DFT results

When the vacancy left by removing a top Ni atom (originally bonded to 5 F) and 2 F on (110) facet of NiF2 (1.20 nm² cell) is calculated with RPBE//r2SCAN+rVV10 (remark: not checked against measurements), the change in energy once the other metal atoms can change sites is -0.67 eV.
We ran rev-vdW-DF2//r2SCAN+rVV10 on the vacancy left by removing a top Al atom (originally bonded to 6 F) and 3 F on α-AlF3(01-12) at its sixfold-coordinated site (1.92 nm² cell) (remark: not checked against measurements) and found that its change in energy once the other metal atoms can change sites is -0.25 eV.
We ran ωB97M-V//r2SCAN+rVV10 on the vacancy left by removing a top Zn atom (originally bonded to 4 Cl) and 2 Cl on exposed (100) plane of delta-phase ZnCl2 (1.82 nm² cell) (remark: not checked against measurements) and found that its change in energy once the other metal atoms can change sites is -0.75 eV.
When the vacancy left by removing a top In atom (originally bonded to 6 F) and 3 F on (01-12) facet of InF3 (1.17 nm² cell) is calculated with rev-vdW-DF2//r2SCAN+rVV10 (remark: not checked against measurements), the change in energy once the other metal atoms can change sites is -0.44 eV.
When the vacancy left by removing a top Mg atom (originally bonded to 5 F) and 2 F on (110) facet of MgF2 (1.58 nm² cell) is calculated with ωB97M-V//r2SCAN+rVV10 (remark: not checked against measurements), the change in energy once the other metal atoms can change sites is -1.03 eV.
We ran RPBE//r2SCAN+rVV10 on the vacancy left by removing a top Pd atom (originally bonded to 4 Cl) and 2 Cl on alpha-PdCl2(110) (1.55 nm² cell) (remark: not checked against measurements) and found that its change in energy once the other metal atoms can change sites is -1.37 eV.